DFT results

| Compound | System | Functional | Remark | ICOHP(S-Ti), mean for added S bonded to 3 Ti [eV] | Average S–Ti ICOBI of added S atoms coordinated to 3 Ti |
|---|---|---|---|---|---|
| initially bare rutile TiO2(110), after replacing 1.7 O per nm² by S | simulation cell with a 1.15 nm² cross-section parallel to the surface | r²SCAN+rVV10 | from a provisional projection; sensitive to the slab's thickness | -3.17 | 0.67 |